We ran optB88-vdW//r²SCAN+rVV10 on the reaction OH* + Hhfac → hfac* + H2O (Hhfac = hexafluoroacetylacetone (enol)) on amorphous SiO2 with 4.1 OH per nm² (1.45 nm² cell) (remark: r2SCAN+rVV10 missed its lab check on barriers; one patch of a glass that a learned potential made; the slab has a lower form) and found that its activation barrier from the adsorbed state is 1.20 eV and its ETS relative to the separated reactants is 0.13 eV.

We ran RPBE//r²SCAN+rVV10 on the etch step (*Si)CF3 + HF(g) → *SiF + CHF3(g) (HF breaking the last C-Si back bond; once the site has reacted with 2 F2; C in place of the reacting Si atom) on F/Si(100)-(2×1) with F-Si-Si-F dimers (cell area 1.18 nm²) (remark: r2SCAN+rVV10 missed its lab check on barriers) and found that its activation energy from the adsorbed state is 1.83 eV, its TS energy relative to isolated reactants is 1.96 eV and its overall activation energy (maximum energy rise from any state to any later state, desorption included) is 1.96 eV.